Crystal & Case & Theory & Remark & Result \\
\hline
the aqueous cleavage of the Si-O bond of Si(C2H5)(CH3)2-OSiH3 (a cluster model of a silylated oxide or low-k film) by water (helped by H3PO4) & 3 further explicit waters, etchant at 1 mol/L, direct path with no adduct & PBE0-D3(BJ)/SMD//B3LYP-D4 & this method missed its lab check & Gibbs energy of the reactant complex relative to the separated reactants (25 °C) 10.3 kJ/mol; Gibbs energy of the transition state relative to the separated reactants (Si-O forms, Si-O breaks and 2 H transfers, 25 °C) 102.2 kJ/mol; Gibbs energy of the product complex relative to the separated reactants (25 °C) 22.7 kJ/mol \\
the aqueous oxidation of the Si-H bond of Si-H on the dimer of a nine-atom cage cut from Si(100) and capped with H (a cluster model of silicon) by H2O2 with HCl & 3 further explicit waters, etchant at 1 mol/L, its parts already together, one-step oxidation & ωB97M-V/C-PCM//B3LYP-D4 & this method missed its lab check & Gibbs energy of the reactant complex relative to the separated reactants (25 °C) 31.1 kJ/mol; Gibbs energy of the product complex relative to the separated reactants (25 °C) -388.8 kJ/mol \\
silicon cluster Si(SiH3)2(OH)-H: Si-H cleavage by aqueous HF with H3O⁺ & 3 extra explicit H2O, [preassociated etchant] = 1 M, associative mechanism & ωB97M-V/SMD//B3LYP-D4 & this method missed its lab check & Gibbs energy of the reactant complex relative to the separated reactants (25 °C) 25.8 kJ/mol; Gibbs energy of the first transition state relative to the separated reactants (Si-F forms and 2 H transfers, 25 °C) 37.8 kJ/mol; Gibbs energy of the intermediate relative to the separated reactants (adduct, 25 °C) 12.3 kJ/mol; Gibbs energy of the second transition state relative to the separated reactants (Si-H breaks and 2 H transfers, 25 °C) 67.3 kJ/mol; Gibbs energy of the product complex relative to the separated reactants (25 °C) -70.5 kJ/mol \\
H2SO4-induced splitting of WO2(OH)-OWO2OH (WO3 model cluster) at its W–O bond under aqueous conditions & pathway with the new ligand coordinating to the metal first, 3 additional explicit waters, preformed etchant complex at 1 mol/L & r2SCAN-D4/SMD//B3LYP-D4 & this method missed its lab check; includes the metal's uptake of water; the metal may hold too few waters; forms with a further bridge, which can be much lower, were left out & Gibbs energy of the reactant complex relative to the separated reactants (25 °C) -30.5 kJ/mol; Gibbs energy of the first transition state relative to the separated reactants (W-O forms, 25 °C) -25.3 kJ/mol; Gibbs energy of the second transition state relative to the separated reactants (W-O forms, 25 °C) -24.7 kJ/mol; Gibbs energy of the second intermediate relative to the separated reactants (with the bond whole and a new group other than water on the metal, 25 °C) -48.0 kJ/mol; Gibbs energy of the third transition state relative to the separated reactants (W-O breaks, 25 °C) -10.0 kJ/mol \\
hydrolytic Ge–O scission in aqueous acid (H3O⁺) of the Ge(OH)3-OSiH3 cluster representing the oxide of SiGe & 2 extra explicit H2O, [etchant] = 1 M, associative pathway & PBE0-D3(BJ)/SMD//B3LYP-D4 & this method missed its lab check; probably too high, as the hydronium must stay beside the bond & Gibbs energy of the reactant complex relative to the separated reactants (25 °C) 19.1 kJ/mol; Gibbs energy of the first intermediate relative to the separated reactants (adduct, 25 °C) 42.0 kJ/mol; Gibbs energy of the second transition state relative to the separated reactants (H transfer, 25 °C) 58.4 kJ/mol; Gibbs energy of the second intermediate relative to the separated reactants (adduct, 25 °C) 46.5 kJ/mol; Gibbs energy of the third transition state relative to the separated reactants (Ge-O breaks and H transfer, 25 °C) 51.9 kJ/mol; Gibbs energy of the product complex relative to the separated reactants (25 °C) 33.0 kJ/mol \\
HF-induced splitting of Ge(SiH3)3-OH (SiGe model cluster) at its Ge–O bond under aqueous conditions & adduct-free direct pathway, 1 M etchant, 3 added explicit waters & ωB97M-V/C-PCM//B3LYP-D4 & this method missed its lab check & Gibbs energy of the reactant complex relative to the separated reactants (25 °C) 17.8 kJ/mol; Gibbs energy of the transition state relative to the separated reactants (Ge-F forms, Ge-O breaks and 4 H transfers, 25 °C) 78.3 kJ/mol; Gibbs energy of the product complex relative to the separated reactants (25 °C) 2.7 kJ/mol \\
aqueous cleavage of the Si-O bond of Si(CH=CH2)(CH3)2-OSiH3 (a cluster model of a silylated oxide or low-k film) by F⁻ & 3 extra explicit H2O, [etchant] = 1 M, associative pathway & LC-ωPBE-D3(BJ)/SMD//B3LYP-D4 & this method missed its lab check & Gibbs energy of the reactant complex relative to the separated reactants (25 °C) 36.9 kJ/mol; Gibbs energy of the first transition state relative to the separated reactants (Si-F forms, 25 °C) 93.2 kJ/mol; Gibbs energy of the intermediate relative to the separated reactants (adduct, 25 °C) 80.2 kJ/mol; Gibbs energy of the second transition state relative to the separated reactants (Si-O breaks, 25 °C) 84.1 kJ/mol; Gibbs energy of the product complex relative to the separated reactants (25 °C) 63.7 kJ/mol \\
aqueous cleavage of the Si-O bond of Si(OH)2-O in the ring Si(OH)2O(SiH2O) (a cluster model of strained SiO2) by OH⁻ with N(CH3)4⁺ & 3 extra explicit H2O, [preassociated etchant] = 1 M, associative mechanism & PBE0-D3(BJ)/SMD//B3LYP-D4 & this method missed its lab check & Gibbs energy of the reactant complex relative to the separated reactants (25 °C) -36.6 kJ/mol; Gibbs energy of the first transition state relative to the separated reactants (Si-O forms and 2 H transfers, 25 °C) 0.2 kJ/mol; Gibbs energy of the intermediate relative to the separated reactants (adduct, 25 °C) -53.2 kJ/mol; Gibbs energy of the second transition state relative to the separated reactants (Si-O breaks, 25 °C) -44.6 kJ/mol; Gibbs energy of the product complex relative to the separated reactants (25 °C) -126.0 kJ/mol \\